Relaxed structures from a DFT study of Mo on Si's site at the Si core of the basal 30° Shockley partial in SiC (P63mc)

They can include metastable forms and reference structures, such as a clean host or a free molecule. Learned potentials proposed many of the starting structures, and made any amorphous part.

The defect in the dipole's cell (C448MoSi447, net moment 2 μB), relaxed in r2SCAN:
896
Lattice="19.1785 -20.1684 -0.681 18.2296 20.1684 0.7312 0 0 12.3107" pbc="T T T"
Si 11.87 0.265 0.047
Si 20.818 -2.197 0.133
C 15.396 -0.329 0.087
C 17.266 -17.96 0.192
Si 20.833 -17.336 0.195
C 20.884 -15.446 0.249
C 20.897 -5.351 0.242
Si 19.105 -4.727 0.229
C 19.052 -2.832 0.159
C 24.432 -2.799 0.186
Si 15.492 -2.218 0.193
Si 26.209 -2.137 0.197
C 15.547 -15.436 0.285
Si 19.11 -14.811 0.26
C 19.137 -12.914 0.29
C 24.511 -12.927 0.315
Si 15.578 -12.288 0.325
Si 20.923 -12.287 0.291
C 15.588 -10.403 0.325
C 20.93 -10.395 0.303
Si 17.365 -9.771 0.302
Si 22.714 -9.762 0.324
C 17.359 -7.878 0.285
C 22.706 -7.86 0.318
Si 15.58 -7.259 0.299
Si 20.918 -7.241 0.284
C 15.561 -5.374 0.272
Si 13.781 -4.755 0.311
Si 24.474 -4.695 0.279
C 13.742 -2.862 0.276
Si 10.25 -2.318 0.337
C 13.799 -12.904 0.364
C 10.253 -10.39 0.427
C 26.292 -10.403 0.385
Si 12.032 -9.773 0.376
C 12.03 -7.891 0.356
Si 10.251 -7.285 0.417
Si 26.286 -7.211 0.393
C 10.248 -5.413 0.421
C 26.282 -5.299 0.359
Si 28.075 -9.768 0.451
C 28.069 -7.855 0.477
Si 8.478 -4.784 0.496
Si 29.896 -4.699 0.544
C 8.486 -2.906 0.535
C 31.674 -5.351 0.597
C 29.94 -2.802 0.604
Si 8.668 0.248 0.591
C 3.22 -2.845 0.666
Si 4.998 -2.222 0.65
Si 31.753 -2.193 0.69
C 5.073 -0.327 0.748
C 31.878 -0.299 0.837
Si 3.325 0.312 0.777
Si 35.419 0.318 0.838
Si 30.141 0.343 0.911
C 3.425 2.202 0.873
Si 7.053 2.787 0.938
C 8.85 2.114 0.989
C 30.199 2.241 1.025
Si 33.736 2.843 0.961
C 7.095 4.685 0.996
Si 5.307 5.339 0.965
Si 7.121 7.86 1.041
Si 28.477 2.971 1.142
Si 10.705 5.296 1.122
Si 32.012 5.374 1.069
C 10.701 7.211 1.124
C 28.486 4.827 1.163
Si 26.706 5.421 1.24
C 26.703 7.298 1.231
Si 12.48 7.853 1.206
Si 28.48 7.905 1.172
C 12.469 9.754 1.216
Si 24.925 10.4 1.227
C 24.928 12.281 1.223
Si 12.475 12.923 1.248
C 24.997 2.253 1.315
C 12.502 4.683 1.259
C 23.181 4.753 1.322
Si 16.08 5.35 1.328
Si 21.404 5.373 1.343
C 16.055 7.246 1.284
C 21.383 7.265 1.309
Si 17.83 7.876 1.304
Si 23.152 7.897 1.284
C 17.82 9.765 1.292
C 23.148 9.777 1.266
Si 14.252 10.39 1.262
Si 19.598 10.399 1.292
C 14.255 12.291 1.282
C 19.604 12.292 1.299
Si 17.829 12.915 1.308
Si 23.158 12.909 1.27
C 17.853 14.804 1.339
C 23.174 14.792 1.301
Si 16.081 15.437 1.339
Si 21.41 15.431 1.337
Si 25.073 0.353 1.437
C 14.343 2.189 1.423
C 19.707 2.216 1.428
Si 12.527 2.785 1.354
Si 17.919 2.837 1.427
Si 23.223 2.865 1.372
C 17.867 4.726 1.358
C 16.132 17.332 1.4
Si 17.921 17.961 1.417
C 23.342 -0.296 1.526
Si 19.807 0.321 1.535
C 18 19.855 1.495
C 18.06 -0.321 1.575
Si 14.454 0.298 1.601
C 19.927 -17.965 1.718
Si 18.163 -17.332 1.738
C 16.394 -2.845 1.732
C 21.73 -2.82 1.695
Si 18.15 -2.209 1.686
Si 23.501 -2.18 1.689
C 12.664 -0.352 1.694
C 18.211 -15.442 1.793
Si 16.441 -14.807 1.823
Si 21.792 -14.817 1.791
C 21.822 -12.917 1.806
Si 18.245 -12.29 1.832
Si 23.613 -12.295 1.847
C 18.257 -10.401 1.84
Si 20.036 -9.763 1.837
C 14.691 -7.879 1.846
C 20.029 -7.868 1.824
Si 18.246 -7.25 1.816
C 18.225 -5.362 1.78
C 23.583 -5.333 1.82
Si 16.441 -4.738 1.793
Si 21.783 -4.715 1.775
C 27.207 -2.721 1.816
Si 12.829 -2.234 1.807
C 16.464 -12.913 1.853
Si 12.913 -12.275 1.911
C 12.922 -10.397 1.905
C 23.612 -10.397 1.869
Si 14.697 -9.769 1.866
Si 25.397 -9.76 1.914
C 25.389 -7.848 1.921
Si 12.911 -7.265 1.883
Si 23.598 -7.229 1.862
C 12.893 -5.378 1.867
Si 11.113 -4.758 1.944
Si 27.192 -4.654 1.904
Si 9.361 -9.774 1.975
C 9.361 -7.898 1.962
Si 7.588 -7.276 2.022
Si 28.968 -7.224 2.034
C 7.597 -5.4 2.045
C 11.067 -2.832 1.951
C 28.977 -5.318 2.051
Si 5.838 -4.75 2.105
Si 7.665 -2.259 2.117
Si 29.052 -2.16 2.144
Si 32.582 -4.723 2.16
C 5.876 -2.856 2.163
C 32.632 -2.826 2.228
Si 2.347 -2.21 2.216
C 7.827 -0.367 2.195
Si 34.431 -2.203 2.266
C 2.419 -0.315 2.293
Si 0.665 0.315 2.315
Si 6.026 0.287 2.277
Si 27.635 0.55 2.347
C 34.519 -0.309 2.365
Si 32.76 0.327 2.402
C 6.127 2.175 2.445
Si 4.345 2.819 2.429
C 29.273 -0.294 2.455
C 32.841 2.217 2.495
C 4.396 4.714 2.487
Si 9.785 2.726 2.62
Si 31.089 2.86 2.566
C 9.797 4.645 2.625
C 31.119 4.749 2.613
Si 8.009 5.309 2.558
C 8.023 7.221 2.581
C 27.618 2.369 2.705
Si 29.365 5.418 2.693
C 29.368 7.296 2.702
Si 9.803 7.85 2.651
C 9.793 9.755 2.679
Si 11.574 10.393 2.746
Si 25.85 2.918 2.825
C 25.825 4.791 2.798
Si 13.399 5.329 2.8
Si 24.053 5.397 2.845
C 13.38 7.231 2.761
C 24.041 7.282 2.821
Si 15.158 7.866 2.811
Si 20.494 7.885 2.846
Si 25.814 7.904 2.777
C 15.147 9.759 2.807
C 20.486 9.771 2.83
C 25.813 9.778 2.759
Si 16.928 10.394 2.829
Si 22.262 10.403 2.809
C 11.572 12.3 2.772
C 16.933 12.291 2.842
C 22.267 12.291 2.811
Si 15.154 12.915 2.831
Si 20.496 12.915 2.839
C 11.61 2.135 2.897
C 22.356 2.231 2.93
C 15.194 4.713 2.868
C 20.528 4.736 2.893
Si 18.746 5.361 2.89
C 18.722 7.255 2.85
C 15.179 14.807 2.862
C 20.517 14.801 2.87
Si 18.749 15.435 2.888
C 18.795 17.329 2.946
C 26.054 -0.247 2.99
Si 22.446 0.336 3.046
C 17.039 2.206 2.976
Si 15.241 2.824 2.95
Si 20.577 2.848 2.953
C 15.405 -0.334 3.131
C 20.7 -0.31 3.093
Si 17.151 0.311 3.089
C 19.05 -2.832 3.239
Si 20.815 -2.197 3.213
C 17.265 -17.963 3.266
Si 20.834 -17.341 3.266
C 20.883 -15.456 3.315
Si 19.11 -14.814 3.336
Si 20.927 -12.286 3.332
C 15.562 -5.374 3.346
C 20.897 -5.349 3.32
Si 19.104 -4.726 3.308
C 13.743 -2.866 3.332
C 24.449 -2.785 3.261
Si 15.492 -2.222 3.258
Si 26.237 -2.117 3.28
Si 11.793 0.254 3.295
C 15.544 -15.437 3.359
C 13.791 -12.904 3.436
C 19.137 -12.916 3.368
C 24.531 -12.925 3.376
Si 15.565 -12.287 3.391
C 15.586 -10.402 3.397
C 20.931 -10.395 3.377
Si 17.363 -9.769 3.377
Si 22.715 -9.762 3.402
C 12.031 -7.892 3.434
C 17.358 -7.876 3.359
C 22.705 -7.86 3.397
Si 15.58 -7.26 3.376
Si 20.917 -7.238 3.36
C 26.284 -5.298 3.434
Si 13.782 -4.757 3.384
Si 24.48 -4.687 3.355
C 10.253 -10.389 3.505
C 26.296 -10.402 3.461
Si 12.033 -9.774 3.451
Si 28.077 -9.767 3.528
Si 10.251 -7.286 3.486
Si 26.288 -7.21 3.468
C 10.247 -5.416 3.492
C 28.07 -7.855 3.554
Si 8.476 -4.791 3.584
Si 29.894 -4.7 3.626
C 8.474 -2.917 3.646
Si 10.229 -2.317 3.598
C 31.673 -5.351 3.675
C 3.22 -2.844 3.737
C 29.936 -2.804 3.694
Si 5 -2.222 3.719
Si 31.748 -2.188 3.775
C 5.083 -0.328 3.792
Si 3.329 0.31 3.833
Si 8.595 0.262 3.841
C 31.859 -0.294 3.933
Si 35.42 0.317 3.915
C 3.428 2.199 3.947
Si 30.101 0.351 4.006
Si 7.04 2.801 4.023
Si 33.735 2.843 4.037
Si 5.311 5.341 4.04
C 8.816 2.137 4.085
C 30.203 2.24 4.109
C 7.09 4.693 4.074
Si 32.011 5.374 4.144
Si 7.131 7.861 4.112
C 10.219 -0.507 4.16
Si 28.472 2.928 4.229
C 28.483 4.803 4.244
Si 10.705 5.296 4.197
C 10.697 7.211 4.2
Si 28.482 7.907 4.25
C 12.507 4.688 4.33
Si 26.709 5.415 4.318
C 26.705 7.295 4.309
Si 12.478 7.852 4.283
C 12.469 9.753 4.294
C 23.149 9.777 4.343
Si 14.252 10.39 4.339
Si 24.925 10.4 4.305
C 24.928 12.282 4.3
Si 12.474 12.923 4.326
Si 23.158 12.909 4.345
C 24.997 2.262 4.389
Si 12.54 2.796 4.426
Si 23.224 2.866 4.447
C 17.866 4.725 4.437
C 23.181 4.754 4.399
Si 16.078 5.348 4.406
Si 21.404 5.374 4.42
C 16.054 7.245 4.362
C 21.383 7.265 4.387
Si 17.829 7.876 4.382
Si 23.152 7.897 4.361
C 17.819 9.765 4.37
Si 19.597 10.399 4.37
C 14.255 12.291 4.36
C 19.604 12.292 4.378
Si 17.828 12.915 4.386
C 17.853 14.804 4.418
C 23.174 14.793 4.374
Si 16.082 15.437 4.417
Si 21.41 15.431 4.412
Si 25.113 0.37 4.497
C 14.359 2.191 4.495
C 19.704 2.216 4.507
Si 17.916 2.835 4.506
C 16.133 17.332 4.478
Si 17.922 17.963 4.495
C 23.363 -0.288 4.587
Si 19.797 0.32 4.615
C 18.002 19.858 4.575
C 18.042 -0.319 4.656
Si 14.538 0.297 4.663
C 19.932 -17.956 4.798
Si 18.16 -17.338 4.812
Si 21.811 -14.832 4.84
C 21.903 -12.965 4.766
C 16.382 -2.841 4.811
C 21.734 -2.818 4.77
Si 18.143 -2.208 4.764
Si 23.506 -2.172 4.762
C 12.849 -0.367 4.751
C 18.202 -15.454 4.861
Si 16.434 -14.808 4.897
C 16.435 -12.914 4.917
Si 18.208 -12.287 4.893
Si 23.645 -12.29 4.908
C 18.253 -10.399 4.915
C 23.617 -10.393 4.946
Si 14.703 -9.777 4.944
Si 20.033 -9.753 4.91
C 14.704 -7.893 4.925
C 20.024 -7.857 4.895
Si 18.242 -7.247 4.893
Si 23.602 -7.224 4.936
C 12.927 -5.418 4.944
C 18.22 -5.359 4.858
C 23.585 -5.33 4.892
Si 16.435 -4.735 4.871
Si 21.785 -4.714 4.852
C 27.198 -2.73 4.897
Si 12.874 -2.261 4.881
Si 12.916 -12.274 4.989
C 12.925 -10.396 4.984
Si 25.401 -9.757 4.991
C 9.364 -7.89 5.04
C 25.393 -7.845 4.997
Si 12.929 -7.286 4.961
Si 11.154 -4.838 5.018
Si 27.19 -4.657 4.982
C 11.168 -3.009 5.02
Si 9.363 -9.77 5.053
Si 7.587 -7.278 5.101
Si 28.968 -7.225 5.112
C 7.589 -5.405 5.125
C 28.974 -5.321 5.13
Si 5.828 -4.756 5.184
Si 32.583 -4.724 5.237
C 5.843 -2.869 5.243
Si 7.603 -2.252 5.199
Si 29.022 -2.148 5.223
C 32.637 -2.829 5.304
Si 2.354 -2.209 5.293
Si 34.433 -2.203 5.343
C 7.617 -0.36 5.295
C 2.437 -0.313 5.37
C 34.526 -0.308 5.441
Si 0.674 0.318 5.394
Si 5.931 0.3 5.368
C 29.161 -0.263 5.516
Si 32.772 0.329 5.471
C 6.106 2.183 5.525
Si 4.341 2.825 5.508
C 32.846 2.22 5.573
Si 31.094 2.863 5.64
C 4.404 4.707 5.563
Si 8.009 5.309 5.636
Si 9.803 2.739 5.687
C 9.802 4.652 5.702
C 31.122 4.751 5.691
C 8.017 7.221 5.662
Si 9.8 7.849 5.731
C 27.59 2.373 5.778
Si 29.367 5.421 5.763
C 13.378 7.229 5.839
C 29.371 7.297 5.777
C 9.792 9.755 5.757
C 25.814 9.78 5.836
Si 11.573 10.392 5.823
C 10.246 -0.516 5.899
Si 25.836 2.929 5.899
C 15.192 4.713 5.948
C 25.82 4.798 5.877
Si 13.396 5.326 5.881
Si 24.05 5.401 5.922
C 18.722 7.255 5.928
C 24.04 7.285 5.898
Si 15.157 7.865 5.889
Si 20.494 7.885 5.924
Si 25.815 7.905 5.854
C 15.146 9.758 5.884
C 20.487 9.771 5.907
Si 16.927 10.394 5.907
Si 22.262 10.403 5.887
C 11.572 12.3 5.85
C 16.933 12.29 5.92
C 22.269 12.292 5.889
Si 15.154 12.914 5.908
Si 20.496 12.915 5.917
C 15.18 14.806 5.94
C 20.518 14.803 5.948
C 25.947 -0.284 6.046
C 11.641 2.154 5.956
C 22.36 2.23 6.007
Si 15.237 2.823 6.031
Si 20.579 2.847 6.03
C 20.529 4.736 5.971
Si 18.747 5.361 5.967
Si 18.75 15.436 5.966
C 18.798 17.331 6.024
Si 22.457 0.336 6.114
Si 27.589 0.554 6.141
C 17.037 2.206 6.058
C 15.396 -0.329 6.243
C 20.708 -0.31 6.166
Si 11.87 0.265 6.202
Si 17.146 0.312 6.187
C 17.266 -17.961 6.347
C 19.052 -2.832 6.314
C 24.432 -2.798 6.341
Si 15.491 -2.218 6.349
Si 20.818 -2.198 6.289
Si 20.833 -17.32 6.35
C 15.547 -15.435 6.441
C 20.885 -15.398 6.404
Si 19.067 -14.83 6.415
C 18.966 -12.966 6.447
Mo 20.917 -12.377 6.444
C 17.361 -7.877 6.44
Si 20.918 -7.244 6.44
C 15.561 -5.374 6.427
C 20.897 -5.351 6.398
Si 19.105 -4.727 6.385
Si 24.474 -4.694 6.434
C 13.742 -2.862 6.431
Si 26.209 -2.136 6.352
C 13.794 -12.904 6.519
C 24.51 -12.929 6.47
Si 15.571 -12.289 6.48
C 15.588 -10.404 6.481
C 26.293 -10.402 6.54
C 20.934 -10.305 6.46
Si 12.034 -9.774 6.531
Si 17.366 -9.771 6.458
Si 22.725 -9.747 6.48
C 12.031 -7.892 6.512
C 22.717 -7.845 6.473
Si 15.581 -7.26 6.454
Si 26.288 -7.209 6.548
C 26.282 -5.298 6.514
Si 13.781 -4.755 6.467
Si 10.25 -2.319 6.492
C 10.254 -10.39 6.582
Si 28.076 -9.767 6.607
C 28.07 -7.855 6.633
Si 10.252 -7.285 6.573
C 10.249 -5.413 6.577
Si 8.479 -4.785 6.651
Si 29.896 -4.699 6.699
C 8.487 -2.907 6.691
Si 8.669 0.246 6.747
C 31.674 -5.351 6.752
C 3.219 -2.844 6.821
C 29.94 -2.802 6.759
Si 4.997 -2.221 6.806
Si 31.753 -2.192 6.845
C 5.072 -0.326 6.904
Si 3.323 0.314 6.932
C 31.879 -0.298 6.992
Si 35.418 0.318 6.993
C 3.423 2.208 7.029
Si 30.141 0.344 7.066
C 8.851 2.113 7.145
Si 7.055 2.785 7.094
Si 33.736 2.844 7.117
Si 5.309 5.334 7.12
C 30.2 2.242 7.181
C 7.096 4.683 7.152
Si 32.011 5.374 7.225
Si 7.122 7.86 7.196
Si 28.478 2.971 7.297
C 28.487 4.827 7.318
Si 10.703 5.296 7.278
C 10.696 7.211 7.279
Si 28.483 7.905 7.328
C 12.501 4.683 7.414
Si 26.707 5.421 7.396
C 16.055 7.246 7.439
C 26.705 7.298 7.387
Si 12.477 7.853 7.361
Si 23.153 7.897 7.44
C 12.468 9.753 7.372
C 17.819 9.765 7.448
C 23.149 9.777 7.421
Si 14.251 10.39 7.417
Si 19.597 10.399 7.448
Si 24.925 10.4 7.383
C 14.255 12.291 7.437
C 24.928 12.281 7.378
Si 12.474 12.923 7.404
Si 23.158 12.909 7.425
C 24.997 2.253 7.47
Si 12.527 2.786 7.51
Si 23.223 2.865 7.527
C 17.867 4.726 7.514
C 23.181 4.753 7.477
Si 16.079 5.35 7.483
Si 21.404 5.373 7.498
C 21.383 7.265 7.465
Si 17.83 7.876 7.46
C 19.604 12.293 7.455
Si 17.828 12.915 7.464
C 17.853 14.805 7.495
C 23.173 14.792 7.456
Si 16.081 15.438 7.494
Si 21.41 15.431 7.492
Si 25.073 0.353 7.592
C 14.343 2.19 7.578
C 19.707 2.216 7.583
Si 17.919 2.837 7.582
C 16.132 17.333 7.556
Si 17.922 17.963 7.572
C 18.06 -0.321 7.73
C 23.342 -0.296 7.682
Si 19.807 0.321 7.69
C 18.001 19.859 7.651
Si 18.15 -2.209 7.841
Si 23.501 -2.18 7.845
C 12.664 -0.351 7.85
Si 14.453 0.299 7.756
C 19.93 -17.955 7.874
Si 18.159 -17.337 7.899
C 18.223 -5.36 7.936
Si 16.44 -4.737 7.948
Si 21.783 -4.715 7.931
C 16.393 -2.844 7.887
C 21.73 -2.82 7.851
C 18.202 -15.455 7.959
Si 16.434 -14.808 7.985
Si 21.814 -14.833 7.986
C 16.436 -12.915 8.025
Si 18.208 -12.287 8.008
Si 23.646 -12.289 8.029
C 18.253 -10.399 7.998
C 23.618 -10.392 8.027
Si 14.698 -9.771 8.023
Si 20.033 -9.752 8.002
C 14.693 -7.88 8.002
C 20.025 -7.856 7.988
Si 12.912 -7.266 8.039
Si 18.244 -7.246 7.974
Si 23.602 -7.224 8.018
C 12.893 -5.379 8.023
C 23.584 -5.329 7.977
C 27.207 -2.72 7.972
Si 12.828 -2.234 7.963
C 21.905 -12.966 8.121
Si 12.916 -12.275 8.07
C 12.924 -10.398 8.062
Si 9.362 -9.774 8.13
Si 25.401 -9.756 8.072
C 9.361 -7.898 8.117
C 25.392 -7.845 8.077
Si 11.113 -4.758 8.099
Si 27.192 -4.654 8.06
C 11.067 -2.832 8.106
Si 7.588 -7.276 8.177
Si 28.968 -7.223 8.19
C 7.597 -5.4 8.2
C 28.977 -5.318 8.207
Si 5.838 -4.75 8.26
Si 32.582 -4.723 8.315
C 5.876 -2.856 8.319
Si 7.666 -2.26 8.272
Si 29.052 -2.159 8.3
C 32.632 -2.826 8.383
Si 2.347 -2.208 8.371
Si 34.431 -2.203 8.422
C 7.828 -0.369 8.35
C 2.419 -0.313 8.449
Si 6.027 0.284 8.433
C 34.519 -0.308 8.521
Si 0.667 0.32 8.47
Si 27.635 0.55 8.503
C 29.273 -0.293 8.611
Si 32.761 0.328 8.558
C 6.13 2.17 8.601
Si 4.351 2.813 8.587
C 4.409 4.7 8.646
C 32.842 2.218 8.652
Si 31.09 2.861 8.722
Si 8.007 5.309 8.716
C 8.017 7.221 8.742
Si 9.784 2.726 8.775
C 9.796 4.645 8.781
C 31.121 4.75 8.77
Si 29.366 5.418 8.85
Si 9.8 7.85 8.808
C 9.792 9.756 8.835
C 27.619 2.369 8.86
C 13.379 7.231 8.916
C 29.37 7.296 8.859
Si 25.815 7.904 8.932
C 25.813 9.778 8.914
Si 11.573 10.392 8.901
C 11.572 12.3 8.928
Si 25.851 2.918 8.98
C 15.194 4.713 9.023
C 20.528 4.736 9.049
C 25.826 4.791 8.953
Si 13.399 5.329 8.955
Si 18.746 5.361 9.045
Si 24.053 5.397 9
C 18.722 7.255 9.005
C 24.041 7.282 8.976
Si 15.157 7.866 8.966
Si 20.494 7.885 9.001
C 15.146 9.759 8.962
C 20.486 9.771 8.985
Si 16.927 10.394 8.984
Si 22.262 10.403 8.965
C 16.933 12.291 8.998
C 22.267 12.291 8.966
Si 15.154 12.915 8.986
Si 20.495 12.915 8.994
C 15.179 14.807 9.018
C 20.517 14.802 9.025
Si 18.749 15.436 9.043
C 26.054 -0.246 9.145
C 11.61 2.135 9.052
C 17.039 2.206 9.131
C 22.356 2.231 9.085
Si 15.241 2.824 9.106
Si 20.577 2.848 9.108
C 18.795 17.33 9.101
C 20.7 -0.31 9.248
Si 17.151 0.311 9.244
Si 22.446 0.336 9.202
C 15.405 -0.334 9.287
C 17.265 -17.963 9.428
Si 20.834 -17.34 9.431
C 19.05 -2.832 9.395
C 24.449 -2.785 9.418
Si 15.492 -2.221 9.414
Si 20.815 -2.197 9.369
Si 26.237 -2.117 9.436
C 20.883 -15.455 9.492
C 15.545 -15.438 9.522
Si 19.11 -14.814 9.493
C 19.138 -12.916 9.524
C 20.931 -10.394 9.54
Si 17.363 -9.769 9.537
C 17.358 -7.876 9.518
Si 15.58 -7.26 9.532
Si 20.917 -7.238 9.521
C 15.562 -5.374 9.502
C 20.897 -5.348 9.478
Si 13.782 -4.757 9.539
Si 19.104 -4.726 9.464
Si 24.481 -4.687 9.512
C 13.743 -2.866 9.488
Si 11.793 0.254 9.451
C 13.791 -12.904 9.602
C 24.532 -12.924 9.564
Si 15.565 -12.287 9.566
Si 20.928 -12.285 9.559
C 15.586 -10.402 9.558
C 26.296 -10.402 9.62
Si 12.033 -9.774 9.607
Si 22.716 -9.761 9.558
C 12.031 -7.892 9.589
C 22.706 -7.86 9.551
Si 10.251 -7.286 9.641
Si 26.288 -7.21 9.625
C 10.247 -5.416 9.647
C 26.284 -5.298 9.591
C 10.253 -10.389 9.661
Si 28.077 -9.766 9.685
C 28.071 -7.854 9.71
Si 8.476 -4.791 9.74
C 31.673 -5.351 9.83
Si 29.894 -4.7 9.782
C 8.474 -2.917 9.802
C 29.936 -2.804 9.849
Si 10.229 -2.317 9.753
C 3.22 -2.844 9.892
Si 4.999 -2.222 9.875
Si 31.748 -2.188 9.93
C 5.083 -0.328 9.947
Si 3.329 0.31 9.99
Si 8.595 0.262 9.996
C 31.859 -0.294 10.089
Si 35.42 0.317 10.072
C 3.428 2.199 10.104
Si 30.101 0.351 10.161
C 8.816 2.137 10.241
Si 7.04 2.801 10.179
Si 33.735 2.843 10.196
C 7.09 4.693 10.233
Si 5.311 5.342 10.202
C 10.219 -0.507 10.315
C 30.203 2.24 10.265
Si 32.011 5.374 10.304
Si 7.131 7.862 10.282
Si 28.472 2.928 10.384
C 28.483 4.803 10.4
Si 10.705 5.297 10.352
C 10.697 7.212 10.356
Si 12.478 7.852 10.439
Si 28.482 7.907 10.406
C 12.469 9.753 10.449
C 24.997 2.262 10.545
C 12.507 4.688 10.485
Si 26.709 5.415 10.474
C 16.054 7.245 10.517
C 21.383 7.265 10.542
C 26.705 7.295 10.465
Si 17.829 7.876 10.537
Si 23.152 7.897 10.517
C 17.819 9.765 10.525
C 23.149 9.777 10.498
Si 14.252 10.39 10.495
Si 19.597 10.399 10.525
Si 24.925 10.4 10.46
C 14.255 12.291 10.515
C 19.604 12.292 10.533
C 24.928 12.282 10.455
Si 12.474 12.923 10.481
Si 17.828 12.915 10.542
Si 23.158 12.909 10.5
C 23.174 14.793 10.529
Si 12.54 2.796 10.581
Si 23.224 2.866 10.602
C 17.866 4.725 10.592
C 23.181 4.754 10.554
Si 16.078 5.348 10.561
Si 21.404 5.374 10.575
C 17.853 14.804 10.573
Si 16.082 15.437 10.572
Si 21.41 15.431 10.567
C 16.133 17.332 10.633
Si 17.922 17.963 10.65
C 23.363 -0.287 10.742
Si 25.113 0.37 10.653
C 14.359 2.191 10.65
C 19.704 2.216 10.662
Si 17.916 2.835 10.661
C 18.002 19.859 10.729
C 18.042 -0.319 10.811
Si 14.538 0.297 10.818
Si 19.797 0.321 10.77
C 21.735 -2.817 10.926
Si 18.143 -2.208 10.92
Si 23.506 -2.172 10.917
C 12.848 -0.366 10.906
C 19.93 -17.966 10.955
Si 18.164 -17.333 10.973
C 18.212 -15.442 11.027
Si 21.789 -14.812 11.036
C 18.221 -5.362 11.014
C 23.584 -5.333 11.05
Si 16.436 -4.736 11.026
Si 21.785 -4.713 11.008
C 16.383 -2.841 10.966
Si 12.874 -2.261 11.037
Si 16.441 -14.807 11.058
C 16.463 -12.913 11.089
C 21.82 -12.915 11.083
Si 12.914 -12.274 11.149
Si 18.245 -12.29 11.069
Si 23.613 -12.294 11.089
C 12.923 -10.396 11.14
C 18.256 -10.4 11.073
C 23.612 -10.396 11.104
Si 14.702 -9.775 11.101
Si 20.036 -9.763 11.074
Si 25.398 -9.759 11.148
C 14.702 -7.892 11.081
C 20.028 -7.868 11.06
Si 12.928 -7.285 11.116
Si 18.244 -7.25 11.051
Si 23.599 -7.229 11.093
C 12.927 -5.418 11.1
Si 27.19 -4.657 11.138
C 27.198 -2.731 11.053
Si 9.363 -9.77 11.208
C 9.363 -7.89 11.196
C 25.39 -7.847 11.153
Si 11.153 -4.837 11.173
C 11.168 -3.008 11.176
Si 7.587 -7.277 11.256
Si 28.968 -7.225 11.268
C 7.589 -5.405 11.281
C 28.975 -5.321 11.286
Si 5.828 -4.756 11.339
Si 32.584 -4.724 11.392
C 5.843 -2.87 11.398
Si 7.602 -2.251 11.354
Si 2.354 -2.21 11.449
Si 29.022 -2.148 11.379
C 32.636 -2.829 11.459
Si 34.433 -2.203 11.499
C 7.615 -0.358 11.451
C 2.437 -0.315 11.525
Si 0.673 0.314 11.55
Si 5.929 0.303 11.524
C 34.525 -0.31 11.597
Si 32.772 0.328 11.627
C 29.161 -0.263 11.671
C 6.102 2.189 11.68
C 32.845 2.218 11.729
Si 4.334 2.832 11.665
C 4.39 4.722 11.721
Si 9.803 2.739 11.843
Si 31.093 2.862 11.796
C 31.121 4.75 11.848
Si 8.01 5.31 11.793
C 8.023 7.221 11.823
C 27.589 2.372 11.933
C 9.803 4.652 11.858
Si 29.367 5.421 11.919
C 29.37 7.297 11.934
Si 9.804 7.849 11.888
C 9.793 9.755 11.914
C 25.819 4.798 12.032
Si 13.397 5.326 12.036
C 13.379 7.229 11.994
Si 15.157 7.865 12.044
Si 25.814 7.905 12.009
C 15.146 9.758 12.04
C 25.814 9.78 11.991
Si 11.574 10.393 11.979
Si 22.262 10.403 12.042
C 11.572 12.3 12.006
C 22.269 12.292 12.044
C 10.245 -0.515 12.055
C 11.641 2.154 12.112
Si 25.836 2.929 12.055
C 15.192 4.713 12.104
C 20.529 4.736 12.126
Si 18.747 5.361 12.122
Si 24.049 5.401 12.077
C 18.722 7.255 12.083
C 24.039 7.285 12.053
Si 20.494 7.885 12.079
C 20.487 9.771 12.063
Si 16.927 10.394 12.062
C 16.933 12.29 12.075
Si 15.155 12.914 12.064
Si 20.496 12.915 12.072
C 15.18 14.806 12.095
C 20.518 14.803 12.103
Si 18.75 15.436 12.121
C 25.947 -0.284 12.202
C 17.037 2.206 12.213
C 22.36 2.231 12.162
Si 15.238 2.823 12.186
Si 20.579 2.848 12.185
C 18.798 17.331 12.178
C 20.707 -0.31 12.321
Si 17.146 0.312 12.342
Si 22.457 0.336 12.269
Si 27.589 0.554 12.297
